r²SCAN+U predicts that Sr2VO4 (space group Pna21) has a mean Sr Bader volume of 16.7 Å^3, a mean V Bader volume of 8.1 Å^3 and a mean O Bader volume of 15.4 Å^3.
r²SCAN predicts that ScZrRuRh (space group P4mm) has a density of states at the Fermi energy of 0.31 per eV per atom.